DFT results

Compound, Space group, System, Method, Volume [Å³ per atom]
VWB4, Pmmm, +2% uniaxial strain along [100], HISS+SOC, 8.2
CrGeAl2, "I4/mmm, no. 139", 15 GPa, CHGNet 0.3.0 (machine-learned potential), 12.9